Calculated properties

Compound	Symmetry	System	Method	Remark	Result
reaction chain-C6* → 2 CCC* on Al/Sc-terminated Al3Sc(111)	-	chain-C6: a chain of bare carbon atoms	r2SCAN+rVV10//rev-vdW-DF2	the same calculation in rev-vdW-DF2 missed its lab check	ETS − EIS, with the adsorbed reactant as initial state 1.47 eV
bare Rh(111) facet	-	reaction Et* + H* → C2H6 (ligand's removal by adsorbed hydrogen; following C2H6 → Et* + H*), periodic surface cell, 0.99 nm²	r2SCAN+rVV10	r2SCAN+rVV10's magnetism here may be an artefact	TS distance between the H and C atoms that become bonded 1.54 angstrom; length of the shortest of 3 scissile H–Rh bonds in the TS geometry 1.64 angstrom; TS bond length r(H–Rh), longest of 3 bonds broken in the reaction 2.58 angstrom; TS bond length of the shorter of the two C–Rh bonds that are cleaved 2.22 angstrom; transition-state interatomic distance of the C–Rh bond broken in the reaction, larger of two values 3.62 angstrom; lower-bound estimate of the transition structure's imaginary frequency 929 cm-1
the gas-phase abstraction ReF6 + H → ReF5 + HF	-	-	ωB97M-V//ωB97X-D3(BJ)	-	transmission coefficient κ (Eckart tunneling, highest TS, 100 °C) 3.9; transmission coefficient κ (Eckart tunneling, highest TS, 200 °C) 2.3; transmission coefficient κ (Eckart tunneling, highest TS, 300 °C) 1.7; transmission coefficient κ (Eckart tunneling, highest TS, 400 °C) 1.5
polar orthorhombic (Pca21) ZrO2 with Ge on 6.25% of the cation sites	-	(001) film with εxx = εyy = -3% in the film plane, one quasirandom Zr30Ge2O64 supercell, monodomain, index 1 for the long axis, index 3 for the polarization direction relative to fluorite	GGA-PBEsol	not checked against measurements	piezoelectric coefficient e33 -0.83 C m⁻²; piezoelectric coefficient e31 -1.02 C m⁻²; piezoelectric coefficient e32 -2.41 C m⁻²; piezoelectric coefficient e15 -0.05 C m⁻²; piezoelectric coefficient e24 0.99 C m⁻²
amorphous SiO2 with 4.1 OH per nm²	-	inhibitor layer of aniline (bound by aniline + OH* → C6H6N* + H2O), 1.45 nm² cell	r2SCAN+rVV10	this method missed its lab check on layers' densities and losses; one patch of a glass that a learned potential made; the full layer is unfavourable at 200 °C and 100 Pa; the slab has a lower form; this layer may not form	saturation coverage, until sites run out or further molecules gain over 0.5 eV less than the first 3.4 molecules per nm²
alpha-Al2O3	R-3c	Mg on Al's site next to interstitial H, in its lowest form at each charge	DD-r2SCAN	the pair may not be bound; not checked against measurements	lowest of the three principal elastic dipole components, charge -2, Fermi level pinned to the VBM (positive = lattice dilation) -3.1 eV; middle of the three eigenvalues of the elastic dipole P, charge state q = -2, Fermi level pinned at the VBM, P > 0 for expansion 27.4 eV; highest principal component of the elastic dipole tensor, P_max (charge state -2, Fermi level at the valence band maximum, positive for expansion of the host) 31.4 eV
Si(100)-(2×1), with one F on each dimer atom	-	etch step (*O)2(*SiF)SiF + HF(g) → (*O)(*SiF)SiF2 + *OH (HF breaking the Si-O back bond; O inserted in two of its back bonds), 1.18 nm² cell	transition-state theory on HSE06-D3(BJ)//r2SCAN+rVV10 with a ωB97M-V cluster correction	r2SCAN+rVV10 missed its lab check on barriers	log10 reaction rate (s⁻¹ per free site, from gas, 1 Torr, 25 °C) -7.8; log10 reaction rate (s⁻¹ per free site, from gas, 1 Torr, 250 °C) -3.4; log10 reaction rate (s⁻¹ per free site, from gas, 1 Torr, 600 °C) -1.0; base-10 logarithm of the first-order rate constant in s⁻¹ for reaction of the adsorbed reactant at 25 °C -1.8; base-10 logarithm of the first-order rate constant in s⁻¹ for reaction of the adsorbed reactant at 250 °C 4.1
wurtzite AlN	P63mc	V on Al's site, neutral, 2 unpaired electrons, averaged over directions	PBEsol (partly with r2SCAN force constants) + T-matrix and Boltzmann transport	the same calculation in r2SCAN missed its lab check; leaves out scattering by the defect's spin or reorientation	lattice contribution to the thermal conductivity at room temperature with 1 × 10¹⁷ defects per cm³ 312 W/(m·K); 300 K lattice thermal conductivity at a defect density of 1E18 cm-3 307 W/(m·K); lattice thermal conductivity (LTC) with 1 × 10^19 defects/cm^3 at room temperature 272 W/(m·K); phononic thermal conductivity at room temperature with 1 × 10²⁰ defects per cubic centimeter 169 W/(m·K); κL at room temperature with 1 × 10²¹ defects/cm³ 67.7 W/(m·K)
the aqueous cleavage of the Ga-N bond of Ga(OH)2(H2O)-NHGa(OH)2(H2O) (a cluster model of GaN) by oxalic acid	-	3 further explicit waters, etchant at 1 mol/L, a path on which the metal first binds the new group	ωB97M-V/SMD//B3LYP-D4	this method missed its lab check; in ωB97M-V/SMD it lies below a neighboring minimum, so is no barrier from that side; the vibrations don't confirm a saddle; includes the metal's uptake of water; the metal may hold too few waters; forms with a further bridge, which can be much lower, were left out	G(TS1) − G(separated reactants) for Ga–O formation at 25 °C -6.2 kJ/mol
In-Ga-Zn oxide (amorphous, 3:1:1 metal atomic ratio)	-	Ga atom (bonded to 4 O; 1.92 Å from the defect) at an O vacancy (charge +2; the missing O was bonded to 2 In and 1 Ga; nearest metals Ga at 1.9 Å, In at 2.2 Å, In at 2.2 Å, In at 3.4 Å and In at 3.8 Å)	r²SCAN	not checked against measurements; a learned potential made the glass; includes a lasting rearrangement of the glass; without the cell's charged background, about 0.2 eV higher per unit of positive charge; with the core hole its sign may differ	Ga 1s binding energy shift in the initial-state approximation, relative to the Ga mean in the pristine film 0.36 eV; Ga 1s binding energy shift without final-state effects, relative to the same atom in the absence of the defect 0.04 eV
gaseous Hf(CH2SiMe3)Cl3⁺	-	doublet, rearranged, cation of: trichloro(trimethylsilylmethyl)hafnium	ωB97X-D3(BJ)	-	vibrational zero-point energy 3.829 eV
OH-covered Cu2O(100) (5.6 bridging OH per nm²), a model for native Cu oxide	-	inhibitor layer of 3-hexyne (bound by hexyne + H* → C6H11*), 1.43 nm² supercell, coverage of 0.7 molecules/nm²	r2SCAN+rVV10	this layer may not form	slab HOMO energy vs. vacuum -4.09 eV; slab CBM vs. vacuum -2.94 eV